Relaxed structures from a DFT study of an O vacancy near the interface of orthorhombic HfO2(100) on amorphous SiO2

They can include metastable forms and reference structures, such as a clean host or a free molecule. Learned potentials proposed many of the starting structures, and made any amorphous part.

A periodic cell (Hf50O173Si37, charge +2), relaxed in r2SCAN:
260
Lattice="11.2608 0 0 0.0512 11.2991 0 0 0 25.829" pbc="T T T"
O 9.675 7.972 0.022
O 11.215 10.208 0.048
O 6.747 1.053 0.14
O 2.917 6.032 0.101
O 4.965 7.65 0.208
O 9.347 1.873 0.252
O 0.396 6.783 0.297
O 7.279 8.853 0.283
O 4.92 4.166 0.387
O 2.509 10.943 0.413
Hf 2.417 1.852 0.976
Hf 9.113 4.135 0.959
Hf 1.141 4.998 1.003
Hf 3.582 9.311 1.118
Hf 11.278 8.563 1.213
Hf 4.632 5.887 1.284
Hf 6.839 10.671 1.303
Hf 5.875 2.8 1.361
Hf 8.217 7.38 1.414
Hf 10.469 0.596 1.457
O 4.242 1.611 1.799
O 10.898 3.705 1.843
O 8.794 10.715 1.758
O 6.57 6.2 1.877
O 1.89 8.423 1.888
O 7.679 3.314 2.384
O 5.32 10.041 2.403
O 0.976 1.084 2.461
O 2.03 3.377 2.452
O 3.165 5.551 2.596
O 8.877 5.581 2.571
O 4.182 7.848 2.649
O 9.9 7.902 2.568
O 6.48 1.006 2.724
O 11.025 10.185 2.685
O 0.72 6.13 2.935
O 5.291 4.018 3.009
O 7.492 8.663 2.983
O 3.04 10.665 3.034
O 9.784 1.63 3.102
Hf 4.613 0.513 3.623
Hf 0.271 2.841 3.624
Hf 7.046 5.099 3.64
Hf 2.436 7.3 3.618
Hf 9.264 9.662 3.725
Hf 7.937 1.806 4.015
Hf 3.425 4.06 4.006
Hf 10.274 6.282 4.029
Hf 5.653 8.551 3.972
Hf 1.286 10.833 3.995
O 3.498 1.968 4.46
O 10.308 4.221 4.517
O 5.816 6.49 4.479
O 1.263 8.741 4.502
O 8.084 11.057 4.529
O 0.517 1.284 5.02
O 7.279 3.553 5.033
O 5.059 10.311 5.019
O 2.754 5.799 5.091
O 9.537 8.074 5.055
O 1.678 3.539 5.212
O 8.438 5.807 5.199
O 3.935 8.046 5.248
O 6.157 1.292 5.303
O 10.69 10.336 5.256
O 4.663 4.245 5.716
O 0.185 6.505 5.728
O 6.931 8.786 5.686
O 2.472 11.044 5.728
O 9.133 2.018 5.755
Hf 2.303 1.798 6.274
Hf 9.073 4.07 6.285
Hf 4.562 6.316 6.271
Hf 0.084 8.596 6.265
Hf 6.832 10.853 6.275
Hf 10.329 0.628 6.606
Hf 8.091 7.396 6.592
Hf 3.648 9.636 6.612
Hf 5.837 2.865 6.651
Hf 1.365 5.107 6.652
O 6.398 6.203 7.113
O 1.92 8.515 7.137
O 4.122 1.724 7.179
O 10.905 3.948 7.157
O 8.646 10.778 7.165
O 0.839 1.125 7.583
O 9.87 7.924 7.633
O 5.403 10.195 7.638
O 7.611 3.421 7.699
O 3.151 5.636 7.68
O 8.749 5.657 7.814
O 11.005 10.163 7.806
O 6.511 1.144 7.949
O 2 3.367 7.91
O 4.269 7.938 7.859
O 0.773 6.225 8.349
O 7.5 8.518 8.345
O 9.743 1.724 8.425
O 5.238 3.928 8.424
O 3.079 10.766 8.38
Hf 4.734 0.633 8.937
Hf 0.192 2.868 8.927
Hf 6.916 5.194 8.894
Hf 2.507 7.391 8.868
Hf 9.194 9.697 8.862
Hf 1.227 10.77 9.13
Hf 10.169 6.391 9.16
Hf 7.904 1.914 9.329
Hf 3.419 4.019 9.343
Hf 5.681 8.662 9.289
O 5.664 6.562 9.695
O 1.214 8.711 9.654
O 10.256 4.319 9.791
O 3.524 1.941 9.982
O 8.241 11.205 9.96
O 0.641 1.205 10.085
O 9.555 8.131 10.221
O 5.164 10.432 10.223
O 2.73 5.815 10.254
O 10.667 10.332 10.336
O 7.266 3.694 10.389
O 8.365 5.952 10.371
O 6.163 1.444 10.612
O 1.586 3.532 10.583
O 3.866 8.176 10.571
O 11.254 6.535 11.003
O 6.957 8.902 10.979
O 9.105 2.192 11.143
O 4.63 4.277 11.065
O 2.24 10.775 11.121
Hf 0.122 8.624 11.4
Hf 2.171 1.526 11.476
Hf 9.006 4.259 11.453
Hf 4.447 6.38 11.451
Hf 9.936 0.402 11.644
Hf 6.707 10.91 11.649
Hf 1.242 5.264 11.824
Hf 8.194 7.525 11.82
Hf 5.897 3.02 12.086
O 6.363 6.337 12.169
O 1.78 8.183 12.337
Hf 3.293 9.451 12.348
O 10.823 3.99 12.442
O 0.278 1.467 12.585
O 8.447 11.008 12.58
O 3.003 5.794 12.84
O 3.436 0.937 12.941
O 9.852 8.165 12.861
O 10.999 10.293 12.915
O 8.772 5.775 12.953
O 6.063 1.225 13.121
O 5.153 10.302 13.053
O 1.917 3.269 13.178
O 7.465 3.764 13.212
O 4.597 7.693 13.214
Si 0.3 2.883 13.326
O 4.546 3.37 13.582
Si 6.09 7.19 13.592
O 7.295 8.219 13.583
Si 4.763 0.456 13.744
O 0.783 5.799 13.77
Si 10.311 9.269 13.959
Si 7.816 5.12 14.108
Si 3.151 3.475 14.334
Si 2.256 6.079 14.329
O 2.659 9.804 14.267
O 6.488 5.957 14.627
O 11.052 2.758 14.807
O 0.232 8.663 14.865
O 9.2 9.669 15.095
O 2.877 4.83 15.165
Si 1.801 8.854 15.223
O 2.462 7.375 15.266
O 4.667 0.553 15.38
O 2.778 2.288 15.39
O 8.742 4.988 15.439
O 0.354 0.306 15.942
Si 11.073 1.832 16.103
Si 3.975 1.711 16.297
O 9.518 1.611 16.474
O 5 2.963 16.503
O 9.438 7.4 16.547
Si 8.976 8.941 16.496
Si 9.383 5.76 16.705
O 1.573 9.446 16.789
O 10.793 5.067 17.105
O 7.486 9.166 17.118
O 0.585 2.665 17.248
Si 0.503 10.565 17.169
O 7.437 2.84 17.37
O 10.02 9.939 17.601
Si 5.957 3.311 17.738
O 3.457 1.335 17.805
Si 8.748 2.067 17.802
O 8.534 5.445 18.029
Si 11.071 3.803 18.101
O 5.97 4.872 18.138
O 0.692 0.146 18.496
O 8.35 0.687 18.578
Si 6.926 8.79 18.628
O 9.728 3.032 18.66
Si 7.19 5.668 18.839
O 6.913 7.225 18.794
O 5.485 2.441 19.02
Si 9.129 10.627 19.009
O 5.464 9.179 19.202
Si 4.059 1.725 19.273
O 0.688 4.238 19.357
O 8.086 9.524 19.518
O 1.288 6.819 19.633
O 0.872 9.373 19.831
O 4.335 0.334 20.034
Si 0.486 10.905 20.014
O 10.139 10.955 20.203
O 3.249 2.626 20.372
O 7.428 5.204 20.366
Si 1.177 5.374 20.363
Si 1.615 8.136 20.512
O 3.185 8.505 20.482
Si 4.766 8.724 20.617
O 2.662 5.08 20.906
O 5.115 4.261 21.134
O 1.149 0.433 21.161
O 5.42 7.42 21.311
Si 3.578 3.872 21.4
Si 4.625 0.105 21.594
Si 6.559 4.724 21.618
O 0.201 5.49 21.649
O 5.082 9.875 21.726
O 5.928 1.033 22.049
O 0.941 7.972 21.976
O 7.338 3.36 22.151
O 3.397 0.521 22.493
Si 1.793 0.694 22.624
Si 7.052 1.918 22.631
Si 0.432 6.638 22.786
O 6.474 5.728 22.865
Si 5.522 7.052 22.902
O 3.457 3.668 23.009
O 1.46 2.174 23.161
O 4.091 6.786 23.561
O 8.027 1.385 23.735
O 10.347 6.756 23.655
O 6.253 8.228 23.747
O 1.318 10.886 23.674
O 1.646 6.299 23.771
Si 2.579 2.892 24.157
Si 2.84 7.013 24.621
O 3.395 1.783 24.973
O 2.68 8.532 25.139
Si 5.908 8.693 25.247
Si 7.954 1.897 25.312
Si 10.175 6.434 25.256
Si 1.203 11.051 25.27
O 1.914 3.603 25.5
O 10.674 4.798 25.517
O 7.464 3.403 25.55
O 5.239 10.119 25.617
O 0.635 1.227 25.756
O 8.618 5.886 25.799

A periodic cell (Hf50O173Si37, charge +1, net moment 1 μB), relaxed in r2SCAN:
260
Lattice="11.2608 0 0 0.0512 11.2991 0 0 0 25.829" pbc="T T T"
O 9.661 7.975 0.009
O 11.185 10.223 0.037
O 6.721 1.085 0.11
O 2.896 6.028 0.122
O 4.95 7.649 0.22
O 9.287 1.895 0.273
O 0.371 6.777 0.305
O 7.258 8.855 0.3
O 4.887 4.157 0.398
O 2.477 10.935 0.416
Hf 9.09 4.11 0.938
Hf 2.414 1.849 0.97
Hf 1.114 4.98 0.975
Hf 3.571 9.306 1.101
Hf 11.266 8.575 1.193
Hf 6.819 10.711 1.249
Hf 5.893 2.795 1.327
Hf 4.625 5.877 1.282
Hf 10.434 0.617 1.434
Hf 8.212 7.378 1.41
O 4.242 1.606 1.791
O 10.884 3.688 1.835
O 8.768 10.708 1.751
O 6.562 6.194 1.872
O 1.872 8.424 1.889
O 7.674 3.324 2.397
O 2.027 3.387 2.449
O 5.335 10.053 2.392
O 0.956 1.09 2.454
O 3.187 5.563 2.624
O 8.87 5.584 2.573
O 9.905 7.903 2.557
O 6.481 1.019 2.711
O 4.168 7.872 2.652
O 11.008 10.193 2.674
O 0.72 6.116 2.942
O 5.291 4.01 3.014
O 7.499 8.614 3.017
O 3.035 10.674 3.034
O 9.772 1.626 3.11
Hf 4.612 0.518 3.603
Hf 0.268 2.843 3.612
Hf 7.038 5.1 3.631
Hf 2.426 7.301 3.611
Hf 9.249 9.662 3.71
Hf 7.928 1.813 4.008
Hf 3.428 4.061 4.003
Hf 10.269 6.282 4.016
Hf 5.649 8.557 3.961
Hf 1.272 10.839 3.977
O 3.492 1.964 4.458
O 10.301 4.219 4.517
O 5.804 6.492 4.481
O 1.254 8.746 4.501
O 8.071 11.056 4.525
O 0.511 1.287 5.017
O 7.274 3.558 5.041
O 5.053 10.316 5.012
O 2.747 5.804 5.101
O 9.535 8.077 5.051
O 1.674 3.54 5.214
O 8.434 5.81 5.202
O 6.152 1.297 5.3
O 3.929 8.052 5.25
O 10.678 10.34 5.252
O 4.657 4.247 5.722
O 0.176 6.507 5.73
O 6.919 8.79 5.697
O 2.457 11.044 5.726
O 9.124 2.02 5.76
Hf 2.299 1.798 6.265
Hf 9.07 4.074 6.279
Hf 4.558 6.322 6.264
Hf 0.077 8.6 6.254
Hf 6.827 10.855 6.266
Hf 10.325 0.63 6.597
Hf 5.837 2.869 6.647
Hf 1.363 5.111 6.647
Hf 8.088 7.399 6.584
Hf 3.642 9.641 6.602
O 6.393 6.207 7.115
O 1.913 8.518 7.137
O 4.117 1.728 7.178
O 10.901 3.951 7.159
O 8.639 10.782 7.165
O 0.832 1.131 7.58
O 9.864 7.93 7.632
O 5.395 10.203 7.635
O 7.609 3.426 7.704
O 3.148 5.64 7.684
O 8.746 5.662 7.817
O 11.001 10.168 7.805
O 1.996 3.371 7.914
O 4.264 7.945 7.859
O 6.508 1.15 7.951
O 7.497 8.523 8.349
O 9.74 1.727 8.431
O 5.237 3.931 8.428
O 0.769 6.229 8.351
O 3.073 10.773 8.38
Hf 4.729 0.64 8.931
Hf 0.189 2.872 8.924
Hf 6.913 5.2 8.892
Hf 2.502 7.397 8.864
Hf 9.19 9.703 8.859
Hf 1.222 10.775 9.127
Hf 10.166 6.397 9.158
Hf 7.901 1.92 9.329
Hf 3.415 4.027 9.34
Hf 5.676 8.669 9.284
O 5.662 6.569 9.695
O 1.208 8.717 9.657
O 10.256 4.324 9.796
O 3.524 1.946 9.984
O 8.237 11.21 9.963
O 0.645 1.211 10.084
O 9.552 8.137 10.221
O 5.161 10.44 10.221
O 2.726 5.821 10.255
O 10.664 10.339 10.34
O 7.265 3.701 10.393
O 8.364 5.957 10.374
O 6.161 1.452 10.613
O 1.586 3.537 10.589
O 3.863 8.183 10.571
O 11.25 6.541 11.007
O 6.951 8.908 10.981
O 9.101 2.197 11.149
O 4.627 4.284 11.066
O 2.238 10.781 11.125
Hf 4.443 6.388 11.449
Hf 0.116 8.63 11.404
Hf 2.172 1.53 11.478
Hf 9.006 4.264 11.457
Hf 9.929 0.405 11.649
Hf 6.7 10.918 11.648
Hf 1.239 5.267 11.823
Hf 8.187 7.529 11.817
Hf 5.897 3.029 12.089
O 6.358 6.34 12.168
O 1.777 8.19 12.336
O 10.824 3.99 12.447
Hf 3.291 9.458 12.353
O 0.277 1.47 12.583
O 8.438 11.015 12.584
O 3 5.799 12.839
O 9.841 8.171 12.859
O 10.984 10.297 12.925
O 3.433 0.939 12.951
O 8.768 5.78 12.957
O 6.061 1.233 13.118
O 5.151 10.311 13.06
O 1.923 3.261 13.19
O 7.464 3.771 13.22
O 4.594 7.699 13.213
Si 0.304 2.882 13.331
O 4.546 3.372 13.586
Si 6.086 7.193 13.592
O 7.289 8.223 13.581
Si 4.764 0.467 13.754
O 0.783 5.798 13.77
Si 10.299 9.267 13.969
Si 7.816 5.127 14.118
Si 3.156 3.467 14.35
Si 2.255 6.077 14.329
O 2.653 9.805 14.27
O 6.482 5.962 14.625
O 11.065 2.757 14.813
O 0.23 8.648 14.849
O 9.196 9.654 15.115
O 2.877 4.83 15.166
Si 1.793 8.852 15.222
O 2.462 7.375 15.263
O 4.688 0.571 15.389
O 2.799 2.289 15.419
O 8.735 5.005 15.453
O 0.342 0.305 15.95
Si 11.077 1.837 16.115
Si 4.005 1.722 16.331
O 9.519 1.641 16.476
O 5.015 2.989 16.522
Si 8.98 8.938 16.529
O 9.454 7.399 16.568
Si 9.381 5.76 16.732
O 1.555 9.438 16.783
O 10.796 5.062 17.104
O 7.491 9.14 17.155
Si 0.492 10.561 17.177
O 0.599 2.667 17.254
O 7.454 2.882 17.372
O 10.02 9.947 17.613
O 3.516 1.323 17.839
Si 8.753 2.093 17.812
Si 5.974 3.349 17.76
Si 11.089 3.808 18.111
O 8.545 5.446 18.058
O 5.99 4.909 18.16
O 0.721 0.136 18.496
O 8.343 0.702 18.555
O 9.75 3.037 18.672
Si 6.939 8.786 18.68
Si 7.217 5.661 18.912
O 6.99 7.229 18.899
O 5.521 2.469 19.033
Si 9.121 10.663 19.035
O 5.464 9.159 19.221
Si 4.12 1.715 19.318
O 0.722 4.26 19.347
O 8.086 9.562 19.549
O 1.352 6.829 19.655
O 0.836 9.355 19.837
Si 0.498 10.902 20.015
O 4.435 0.349 20.09
O 10.155 10.997 20.197
O 3.276 2.617 20.388
O 7.452 5.147 20.411
Si 1.227 5.376 20.371
Si 1.631 8.156 20.535
O 3.182 8.591 20.528
Si 4.776 8.76 20.665
O 2.704 5.065 20.913
O 1.18 0.412 21.155
O 5.154 4.242 21.17
O 5.382 7.418 21.33
Si 3.624 3.857 21.421
O 0.231 5.491 21.643
Si 4.741 0.152 21.674
Si 6.623 4.614 21.694
O 5.153 9.891 21.759
O 0.948 7.974 21.994
O 5.94 1.089 22.201
O 7.387 3.314 22.245
Si 7.448 1.699 22.272
O 3.417 0.473 22.5
Si 1.83 0.667 22.617
Si 0.438 6.633 22.788
O 6.494 5.711 22.874
Si 5.529 7.011 22.903
O 3.445 3.68 23.028
O 1.474 2.147 23.152
O 4.099 6.756 23.588
O 8.129 1.364 23.722
O 10.347 6.746 23.65
O 1.314 10.877 23.673
O 1.641 6.29 23.785
O 6.254 8.191 23.761
Si 2.578 2.877 24.148
Si 2.843 6.996 24.627
O 3.373 1.766 24.986
O 2.671 8.517 25.144
Si 7.927 1.915 25.213
Si 10.16 6.431 25.25
Si 5.898 8.68 25.244
Si 1.179 11.063 25.26
O 1.903 3.595 25.491
O 10.661 4.79 25.506
O 7.443 3.418 25.57
O 5.219 10.107 25.602
O 0.614 1.237 25.754
O 8.611 5.885 25.8

A periodic cell (Hf50O173Si37, charge +1, net moment 1 μB), relaxed in r2SCAN:
260
Lattice="11.2608 0 0 0.0512 11.2991 0 0 0 25.829" pbc="T T T"
O 9.688 8.013 0.031
O 11.213 10.256 0.048
O 2.945 6.069 0.07
O 6.741 1.129 0.169
O 9.321 1.907 0.23
O 4.981 7.69 0.225
O 0.419 6.828 0.299
O 7.295 8.893 0.337
O 4.905 4.189 0.407
O 2.511 10.969 0.384
Hf 9.121 4.16 0.945
Hf 2.43 1.89 0.959
Hf 1.158 5.039 0.996
Hf 3.591 9.328 1.072
Hf 11.284 8.611 1.209
Hf 4.636 5.916 1.277
Hf 6.835 10.74 1.273
Hf 10.45 0.647 1.436
Hf 5.904 2.833 1.351
Hf 8.234 7.403 1.424
O 4.251 1.637 1.794
O 10.913 3.73 1.835
O 8.783 10.746 1.771
O 6.579 6.219 1.875
O 1.902 8.459 1.875
O 7.689 3.353 2.417
O 5.335 10.073 2.388
O 0.968 1.116 2.455
O 2.041 3.402 2.462
O 3.156 5.583 2.577
O 8.888 5.61 2.577
O 4.187 7.881 2.646
O 9.919 7.933 2.572
O 6.482 1.043 2.738
O 11.02 10.223 2.68
O 0.724 6.162 2.945
O 5.293 4.053 3.024
O 7.51 8.644 3.029
O 3.04 10.702 3.032
O 9.781 1.663 3.104
Hf 4.609 0.541 3.608
Hf 0.275 2.867 3.613
Hf 7.05 5.125 3.636
Hf 2.44 7.334 3.608
Hf 9.261 9.69 3.719
Hf 7.936 1.839 4.018
Hf 3.429 4.087 3.994
Hf 10.278 6.309 4.027
Hf 5.657 8.579 3.961
Hf 1.283 10.866 3.979
O 3.502 1.994 4.465
O 10.312 4.246 4.524
O 5.81 6.515 4.484
O 1.26 8.768 4.497
O 8.084 11.081 4.538
O 0.517 1.309 5.018
O 7.277 3.582 5.049
O 5.062 10.337 5.012
O 2.757 5.825 5.082
O 9.54 8.1 5.061
O 1.679 3.562 5.218
O 8.44 5.832 5.205
O 3.931 8.073 5.245
O 6.16 1.318 5.315
O 10.688 10.361 5.255
O 4.656 4.266 5.726
O 0.187 6.529 5.736
O 6.922 8.807 5.702
O 2.469 11.066 5.727
O 9.134 2.043 5.763
Hf 2.302 1.819 6.268
Hf 9.072 4.093 6.284
Hf 4.562 6.339 6.262
Hf 0.082 8.619 6.258
Hf 6.83 10.874 6.272
Hf 10.327 0.646 6.6
Hf 1.364 5.126 6.647
Hf 8.089 7.416 6.59
Hf 3.646 9.656 6.603
Hf 5.834 2.888 6.651
O 6.396 6.218 7.117
O 1.917 8.535 7.138
O 4.117 1.743 7.187
O 10.902 3.968 7.166
O 8.642 10.798 7.173
O 0.833 1.144 7.578
O 9.868 7.941 7.637
O 5.397 10.214 7.636
O 7.608 3.438 7.706
O 3.145 5.655 7.676
O 8.745 5.674 7.823
O 11.001 10.179 7.803
O 1.995 3.383 7.919
O 4.266 7.955 7.856
O 6.507 1.16 7.958
O 9.74 1.739 8.433
O 5.232 3.944 8.433
O 0.767 6.236 8.355
O 7.497 8.533 8.353
O 3.075 10.783 8.381
Hf 4.728 0.647 8.936
Hf 0.187 2.881 8.928
Hf 6.911 5.207 8.897
Hf 2.503 7.402 8.864
Hf 9.193 9.708 8.86
Hf 1.223 10.778 9.125
Hf 10.166 6.4 9.165
Hf 7.9 1.925 9.33
Hf 3.413 4.03 9.345
Hf 5.675 8.673 9.285
O 5.654 6.574 9.695
O 1.202 8.716 9.652
O 10.252 4.326 9.808
O 3.524 1.952 9.996
O 8.242 11.214 9.971
O 0.645 1.215 10.075
O 9.547 8.139 10.227
O 5.16 10.44 10.219
O 2.718 5.821 10.254
O 10.663 10.341 10.335
O 7.259 3.7 10.389
O 8.36 5.958 10.384
O 6.159 1.447 10.618
O 1.58 3.536 10.602
O 3.854 8.185 10.565
O 11.243 6.537 11.013
O 6.95 8.906 10.986
O 4.624 4.289 11.067
O 2.223 10.777 11.117
O 9.093 2.197 11.153
Hf 4.432 6.389 11.448
Hf 0.113 8.63 11.399
Hf 2.155 1.529 11.48
Hf 8.992 4.261 11.466
Hf 9.912 0.399 11.645
Hf 6.693 10.912 11.653
Hf 1.224 5.259 11.836
Hf 8.184 7.527 11.83
Hf 5.873 3.012 12.082
O 6.35 6.35 12.162
O 1.77 8.18 12.332
Hf 3.277 9.456 12.345
O 10.803 3.984 12.472
O 0.261 1.462 12.572
O 8.43 11.011 12.591
O 2.993 5.784 12.841
O 3.412 0.91 12.944
O 9.851 8.152 12.868
O 10.985 10.285 12.914
O 8.744 5.769 12.978
O 5.143 10.289 13.046
O 6.034 1.216 13.129
O 1.887 3.249 13.214
O 7.43 3.759 13.204
O 4.577 7.695 13.207
Si 0.27 2.86 13.349
O 4.518 3.354 13.572
Si 6.07 7.195 13.589
O 7.28 8.219 13.591
Si 4.739 0.434 13.751
O 0.779 5.793 13.783
Si 10.313 9.257 13.966
Si 7.768 5.106 14.115
Si 2.255 6.066 14.334
O 2.655 9.792 14.266
Si 3.14 3.456 14.352
O 6.443 5.954 14.617
O 10.984 2.676 14.814
O 0.238 8.659 14.871
O 9.199 9.651 15.094
O 2.877 4.819 15.172
Si 1.81 8.842 15.232
O 2.47 7.362 15.265
O 4.622 0.491 15.383
O 2.788 2.276 15.413
O 8.652 4.927 15.466
O 0.381 0.256 15.943
Si 11.062 1.766 16.126
Si 3.967 1.66 16.322
O 5.067 2.841 16.518
O 9.399 7.344 16.485
Si 8.972 8.896 16.484
O 9.536 1.478 16.56
Si 9.341 5.712 16.703
O 1.597 9.415 16.802
O 10.754 4.999 17.043
O 7.497 9.16 17.121
O 0.58 2.634 17.241
Si 0.491 10.508 17.171
O 7.444 2.567 17.514
O 10.077 9.805 17.587
O 3.407 1.319 17.818
Si 5.989 3.155 17.795
Si 8.812 1.899 17.933
Si 11.045 3.772 18.082
O 6.037 4.726 18.099
O 8.558 5.449 18.076
O 0.598 0.094 18.509
O 6.739 7.141 18.606
Si 6.939 8.708 18.62
O 9.744 2.981 18.688
O 8.588 0.519 18.776
Si 7.162 5.621 18.829
O 5.431 2.363 19.079
Si 9.265 10.382 19.101
Si 3.985 1.691 19.313
O 0.631 4.277 19.326
O 5.562 9.212 19.3
O 8.196 9.264 19.505
O 1.165 6.879 19.589
O 1.517 9.544 19.919
O 4.17 0.284 20.055
Si 0.626 10.848 20.054
Si 1.085 5.426 20.328
O 10.335 10.435 20.277
O 3.201 2.667 20.367
O 7.387 5.252 20.371
O 3.391 7.971 20.412
Si 1.788 8.078 20.494
Si 4.835 8.62 20.657
O 2.56 5.119 20.876
O 5.022 4.432 21.063
O 1.04 0.584 21.163
Si 3.527 3.944 21.364
O 5.707 7.468 21.37
Si 4.559 0.066 21.613
Si 6.527 4.642 21.593
O 0.137 5.561 21.634
O 4.755 9.78 21.776
O 7.171 3.202 21.934
O 1.022 8.002 21.928
O 5.953 0.802 21.979
O 3.34 0.607 22.488
Si 1.745 0.781 22.613
Si 0.461 6.695 22.761
Si 6.602 2.001 22.866
O 6.494 5.614 22.894
Si 5.651 7.002 22.93
O 3.412 3.743 22.981
O 1.417 2.248 23.191
O 4.166 6.832 23.535
O 7.94 1.49 23.698
O 1.69 6.336 23.729
O 10.401 6.841 23.666
O 1.274 10.953 23.657
O 6.382 8.153 23.818
Si 2.574 2.951 24.141
Si 2.895 7.038 24.574
O 3.379 1.834 24.966
O 2.719 8.554 25.109
Si 7.929 1.958 25.24
Si 10.199 6.481 25.254
Si 5.954 8.704 25.259
Si 1.194 11.104 25.253
O 1.925 3.654 25.508
O 10.691 4.844 25.517
O 7.466 3.465 25.621
O 5.272 10.138 25.582
O 0.635 1.275 25.764
O 8.641 5.929 25.799
